Computed values

DFT (PBE) predicts that Ge2 S8 Si1 Sn1 in C2, no. 5 has an effective mass of electrons of 0.50 m_0. PBE+D3(BJ) predicts that a 2D slab of S3 Sb2 in R-3m, no. 166 (layer number N = 1) has an effective mass of electrons of 0.16 m_0. DFT (PBE) gives Ba1 F7 H1 Pb2 Sr1 in Amm2, no. 38 an effective mass of electrons of 0.61 m_0. DFT (PBE) predicts that Hf1 O10 Sc2 Y2 Zr1 in Cm, no. 8 (remark: doubtful) has an effective mass of electrons of 2.43 m_0. r2SCAN meta-GGA gives Li8SeS3O16 in P1 an effective mass of electrons of 1.49 m_0. DFT (PBEsol) predicts that Al2 Ga1 In1 O6 in R3, no. 146 has an effective mass of electrons of 0.29 m_0. DFT (PBE) gives YScTa2O8 in P2 (remark: doubtful) an effective mass of electrons of 2.06 m_0. LAK gives TiPtSSe3 in C2/m (remark: doubtful: the gap is so narrow that the bands may be inverted) an effective mass of electrons of 0.37 m_0.